Calculated properties

When strontium aluminate in C2 is calculated with PBEsol, the static dielectric constant κ is 12.0.
When Ba4SSe3 in Cmmm (+1.2% biaxial strain in the (100) plane) is calculated with r2SCAN, the static dielectric constant κ is 13.2.
We ran PBEsol on Sr3PCl3 in Pm-3m and found that its static dielectric constant κ is 10.1.
When zinc-blende MgSe in F-43m (+2.4% biaxial strain in the (111) plane) is calculated with r2SCAN, the static dielectric constant κ is 6.9.